Calculated properties

1. AlMgLaSi₂ in No. 156: r²SCAN formation energy per atom -0.5 eV per atom
2. SiSCl₂ in No. 12: r2SCAN+D4 formation energy per atom -1.2 eV per atom
3. RbCrTe2 in P-3m1: r2SCAN+rVV10 formation energy per atom -0.8 eV per atom
4. Ga₆FeScCa in No. 216: r²SCAN formation energy per atom -0.4 eV per atom
5. CrMo2O5 in P-1: r2SCAN+U formation energy per atom -2.0 eV per atom
6. Ti₂HfO₆ in No. 136: r2SCAN+rVV10 formation energy per atom -3.5 eV per atom
7. Cu₁₁Ni₆La₂ in No. 166: r²SCAN formation energy per atom -0.1 eV per atom
8. KAgN₂O₆ in No. 148: r2SCAN+rVV10 formation energy per atom -0.7 eV per atom
9. Sc3SnC in Pm-3m: GGA-PBE formation energy per atom -0.8 eV per atom
10. GaInSrH₂ in No. 156: r²SCAN formation energy per atom -0.4 eV per atom
11. Ga₆SrBaTe₈ in No. 166: r2SCAN+rVV10 formation energy per atom -0.8 eV per atom
12. NbRbN₂ in No. 92: GGA-PBE formation energy per atom -0.8 eV per atom
13. H₆OSCl₂ in No. 6: r2SCAN+D4 formation energy per atom -0.6 eV per atom
14. BaCu2P4 in Fddd: r²SCAN formation energy per atom -0.6 eV per atom
15. Hg₃PdBa₆ in No. 71: r²SCAN formation energy per atom -0.5 eV per atom
16. Fe₂Sr₃O₅ in No. 71: r²SCAN formation energy per atom -2.4 eV per atom